Simulation summary

According to PET-OMat-S (machine-learned potential), trigonal Co9B2CSn3 in P-3m1 has an E_f of -0.09 eV/atom.